Computed values

1. ordered AlAs0.5Sb0.5 (space group #8), Cm chemical order, 44% hetero-pairs: PBE+D3 theoretical E_g 0.52 eV
2. CsAu3O2 (space group #164), -2.25% isotropic strain within the (10-10) plane: TPSS directionally averaged hole effective mass (harmonic mean) 0.578 m_0
3. SnTi3CGe3 (space group #8): GGA-PBE theoretical E_g 0.00 eV
4. TiNb4CN4 (space group #12), under uniaxial strain of +2% in the [100] direction: r²SCAN V/N 10.7 A^3/atom
5. CdGeAs2 (space group Aem2): revPBE (remark: doubtful: it includes the strain energy of another functional's geometry) total energy with respect to the I-42d-ordered phase 28.35 meV/atom
6. ordered PtSSe0.75Te0.25 (space group #156), in the unit cell of Mo4S4Se3Te: PBE+D3(BJ) average nearest-neighbor distance 2.510 Å, mean Pt-site bond distance (CN = 6) 2.533 Å
7. Mg4PCl5 (space group P-62m): GGA-PBE effective mass of electrons 0.33 m_0
8. K3TaNb2O9 (space group #65), under uniaxial strain of -0.5% in the [010] direction: GGA-PBEsol effective mass of electrons 0.38 m_0
9. ordered SnSe0.5Te0.5 (space group #123): r²SCAN formation energy per atom -0.30 eV per atom
10. HfGeSi (space group #22): GGA-PBE electronic density of states near the Fermi level (within about 0.2 eV) 0.314 states/eV per atom
11. CuZrTeO6 (space group P42nm): HSE magnetic moment 0.11 μ_B/atom
12. Fe2GaB2 (space group Cmmm): GGA-PBE mass density 7.169 g/cm3, average nearest-neighbor distance 2.017 Å, unit cell dimension a 2.940 Å, cell parameter along the b axis 11.07 Å, lattice parameter c 2.889 Å, mean Ga-site bond distance (CN = 2) 2.306 Å
13. SrSiCO (space group #156): SevenNet-l3i5 (machine-learned potential) V/N 18.1 A^3/atom
14. TiTaAl6 (space group Cmmm), +3% biaxial strain in the (010) plane: EAM (force field) (remark: doubtful: it relaxed to a cell whose proportions differ from the given one's by over 8%) total energy per atom referenced to zero strain 5.687 meV/atom, average in-plane normal stress (+ tensile, − compressive) 1.630 GPa
15. β-Hf: GGA-PBEsol (remark: doubtful: the cell is unstable against strain in DFT) elastic constant C11 79.56 GPa, elastic constant C12 119.2 GPa, elastic constant C44 51.85 GPa
16. Hf3SnO8 (space group #10), pressure: 3 GPa: GW (G0W0@PBEsol) theoretical smallest direct gap 4.727 eV
17. ordered Sc0.5Ga0.5BN2 (space group #111), under uniaxial strain of +0.8% in the [110] direction: GGA-PBEsol directionally averaged hole effective mass (harmonic mean) 1.214 m_0, total energy per atom referenced to zero strain 0.557 meV/atom, σ (uniaxial, tension positive) 2.672 GPa
18. ordered In0.75Ga0.25N (space group #156): r²SCAN (remark: doubtful: the gap is so narrow that the bands may be inverted) directionally averaged hole effective mass (harmonic mean) 0.116 m_0
19. Mo2Ag2Cu (space group #107): GGA-PBE formation energy per atom 0.40 eV per atom
20. ordered Sc0.75Al0.25N (space group #11), -3.6% biaxial strain parallel to (001), zero out-of-plane strain: r²SCAN total energy per atom referenced to zero strain 54.39 meV/atom, average in-plane normal stress (+ tensile, − compressive) -23.96 GPa
21. MgCoTi4O8 (space group #216): GGA-PBEsol V/N 10.6 A^3/atom
22. ZnSnN2 (space group #31): LAK theoretical E_g 0.00 eV
23. HgBa2CoO4 (space group #123): GGA-PBEsol electronic density of states near the Fermi level (within about 0.2 eV) 0.362 states/eV per atom, spin polarization near E_F -52.09 %, largest local magnetic moment (spin contribution) 1.591 μB
24. KCu3O2 (space group R-3m): GGA-PBEsol V/N 16.3 A^3/atom